* monoclinic C₁₀H₁₃N₅O₄ (P2₁): r2SCAN+rVV10 nearest neighbours (C–N) 1.35 Å